First-principles data

## Nb1 O4 Sc1 (Pnc2), Sc-site Mg
r²SCAN with HSE06 band edges results
unpaired electron count at charge +2: 1
unpaired electron count at charge +1: 0.00
unpaired electron count at charge 0: 1
unpaired electron count at charge -1: 0.00

## Ba3 O6 Y2 (I4/mmm), O-site Cl, site 4e at 0 0 0.3
r²SCAN with HSE06 band edges results
remark: further charges may be stable
unpaired electron count at charge +1: 0.00
unpaired electron count at charge 0: 1

## O4 Sr1 Y2 (Fd-3m), interstitial Y
r²SCAN with HSE06 band edges results
remark: further charges may be stable
unpaired electron count at charge +3: 0.00
unpaired electron count at charge +2: 1
unpaired electron count at charge +1: 0.00

## BiScO4 (Cmmm), Sc on Bi's site
r²SCAN with HSE06 band edges results
unpaired electron count at charge +2: 2
unpaired electron count at charge 0: 0.00
unpaired electron count at charge -1: 1
unpaired electron count at charge -2: 0.00

## monoclinic LaVO₄, La-on-vanadium antisite
r²SCAN with HSE06 band edges results
unpaired electron count at charge +4: 0.00
unpaired electron count at charge +2: 0.00
unpaired electron count at charge +1: 1
unpaired electron count at charge 0: 0.00
unpaired electron count at charge -2: 0.00

## Ag1 Cu2 Se4 Ta1 (P-42m), Ta-site vanadium
r²SCAN+rVV10 with HSE06 band edges results
unpaired electron count at charge 0: 0.00
unpaired electron count at charge -1: 1

## Ba2 Hf3 O8 (C2/m), O-site Cl, site 4i at 0.4 0 0.53
r²SCAN with HSE06 band edges results
remark: further charges may be stable
unpaired electron count at charge +1: 0.00
unpaired electron count at charge 0: 1

## B1 K1 Na2 O3 (Pmmn), B-site Be
r²SCAN with HSE06 band edges results
remark: further charges may be stable
unpaired electron count at charge 0: 1
unpaired electron count at charge -1: 0.00

## F6 Na2 Rb1 Tm1 (R3), Na-site Mg, site 3a at 0 0 0.22
r²SCAN with HSE06 band edges results
remark: further charges may be stable
unpaired electron count at charge +1: 0.00
unpaired electron count at charge 0: 1

## FePS (P21/c), O on S's site
r²SCAN with HSE06 band edges results
remark: further charges may be stable
unpaired electron count at charge +2: 2
unpaired electron count at charge +1: 1
unpaired electron count at charge 0: 0.00
unpaired electron count at charge -1: 1

## Ac2 Cs2 Se6 Zr1 (C2/m), Ac-site Hf
r²SCAN+rVV10 with HSE06 band edges results
remark: further charges may be stable
unpaired electron count at charge +1: 0.00
unpaired electron count at charge 0: 1

## O3 Sr2 Zn1 (Pnma), interstitial O
r²SCAN with HSE06 band edges results
remark: further charges may be stable
unpaired electron count at charge +1: 1
unpaired electron count at charge 0: 0.00
unpaired electron count at charge -2: 0.00